amorphous In-Ga oxide (In:Ga = 1:2), O atom (bonded to 3 In; 2.92 Å from the defect) at an O vacancy holding one H (charge +1; as H on metal; the missing O was bonded to 3 Ga; nearest metals Ga at 1.7 Å, Ga at 1.9 Å, Ga at 2.2 Å, In at 3.2 Å and Ga at 3.7 Å) by LAK on r2SCAN geometries (remark: such values missed their lab check; a learned potential made the glass; includes a lasting rearrangement of the glass) => C_Q(¹⁷O) 5.24 MHz